Within transition-state theory on rev-vdW-DF2//r2SCAN+rVV10, the reaction GeH3CH3(g) → GeH2CH3* + H* (dissociative adsorption) at the two atoms of one dimer (bare Si and bare Si) on otherwise Cl-saturated Si(001)(2×1) (2.36 nm² cell) (remark: r2SCAN+rVV10 missed its lab check on barriers) is found to have a log10(k/s⁻¹) from the adsorbed state at 1000 °C of 11.7.

Within transition-state theory on rev-vdW-DF2//r2SCAN+rVV10, the reaction O-Hf(OMe)3* → O-HfH(OMe)2* + H2C=O (β-hydride elimination; following O-H* + Hf(OMe)4 → O-Hf(OMe)3* + MeOH; the grafted Hf is bonded to one O and one OH of the surface) on hydroxylated α-cristobalite SiO2(101) with 4.9 single silanols per nm² (1.63 nm² cell) (remark: not checked against measurements; the products lie above the transition state; the saddle may be that of another motion) is found to have a log10 k (k in s⁻¹) at 100 °C of -17.7, a log10 k (k in s⁻¹) at 200 °C of -11.3, a log10 k (k in s⁻¹) at 300 °C of -7.1 and a log10 k (k in s⁻¹) at 400 °C of -4.1.

Within transition-state theory on ωB97M-V//r2SCAN+rVV10, the reaction Si3H8(g) + H* → Si2H5* + SiH4(g) (exchange with a surface group; the molecule's Si atom gives one of its own H atoms to the leaving group, and takes the surface's) at a surface Ge atom next to Ge on H/Si(001)-(2×1) (2.36 nm² cell) (remark: not checked against measurements) is found to have a log10(k/s⁻¹) from the adsorbed state at 800 °C of 3.9 and a log10(k/s⁻¹) from the adsorbed state at 1000 °C of 5.3.